amorphous InGaZnO₄ quenched at 3 K/ps, O atom (bonded to 1 In, 1 Ga and 1 Zn; 3.59 Å from the defect) at an O vacancy (charge 0; the missing O was bonded to 3 In and 1 Zn; nearest metals Zn at 1.7 Å, In at 1.8 Å, In at 2.6 Å, In at 3.1 Å and In at 3.3 Å) by r2SCAN (remark: such values missed their lab check; a learned potential made the glass) → ¹⁷O quadrupolar coupling constant C_Q 5.34 MHz, EFG tensor asymmetry 0.75